Simulation summary

PET-OMat-S (machine-learned potential) gives TlNp3 (Pm-3m) a formation energy from the elements of 0.51 eV/atom.

MS-PBEl predicts that Pd12NbZrSb2 (I4/mmm) (remark: doubtful: it includes the strain energy of another functional's geometry) has a formation energy from the elements of -0.53 eV/atom.

PET-OMat-S+D3(BJ) (machine-learned potential) predicts that AuAgS (C2/c) has a formation energy from the elements of -0.02 eV/atom.

PET-OMAD-S (machine-learned potential) predicts that Hg2SnSiAs4 (Ama2) has a formation energy from the elements of 0.08 eV/atom.

MACE-MPA-0 (machine-learned potential) gives La4GePTe2 (Imma) (ordered, space group Imma, 46% unlike pairs) a formation energy from the elements of -1.50 eV/atom.

MACE-MPA-0 (machine-learned potential) predicts that Co4Cu3 (I4/mmm) has a formation energy from the elements of 0.09 eV/atom.

SCAN gives NaAlSiSe4 (I-4) a formation energy from the elements of -0.90 eV/atom.

PBEsol predicts that Sn2NiZr6 (P-62m) has a formation energy from the elements of -0.49 eV/atom.

rev-vdW-DF2 predicts that Sn3S2Te4 (P3m1) has a formation energy from the elements of -0.17 eV/atom.

PBEsol predicts that Ni9Co2Mn (P4/mmm) has a formation energy from the elements of -0.02 eV/atom.

PBEsol gives VMo5Si2 (P-4m2) a formation energy from the elements of -0.43 eV/atom.

PBEsol gives Zr2Cr2CN3 (Imm2) a formation energy from the elements of -0.87 eV/atom.

r2SCAN+rVV10 predicts that Sn5Se2I6 (C2/m) has a formation energy from the elements of -0.68 eV/atom.

r2SCAN gives Ga4AlB3Sb8 (Pmm2) a formation energy from the elements of 0.11 eV/atom.

LAK predicts that InSiO3 (P-31m) has a formation energy from the elements of -2.24 eV/atom.

PBEsol predicts that CsSiH (P21/m) has a formation energy from the elements of -0.13 eV/atom.

PET-OMat-S (machine-learned potential) gives La3HfN2 (I4/mmm) a formation energy from the elements of -0.94 eV/atom.

r2SCAN predicts that TlRh7 (Fm-3m) has a formation energy from the elements of 0.10 eV/atom.

r2SCAN-L predicts that Fe3CrHf4 (P4/mmm) (remark: doubtful: it includes the strain energy of another functional's geometry) has a formation energy from the elements of -0.19 eV/atom.

mBEEF gives Sc2BaSe4O12 (P-1) (remark: doubtful: it includes the strain energy of another functional's geometry) a formation energy from the elements of -2.11 eV/atom.

rev-vdW-DF2 gives CaS2C2O6Cl6 (R-3) a formation energy from the elements of -1.15 eV/atom.

HSE06 gives RuIr4Ni5 (P3m1) (remark: doubtful: it includes the strain energy of another functional's geometry) a formation energy from the elements of 0.05 eV/atom.

PBEsol predicts that Hf5C4O (Immm) has a formation energy from the elements of -1.38 eV/atom.

HSE06 gives AuRu4Ta (F-43m) a formation energy from the elements of 0.23 eV/atom.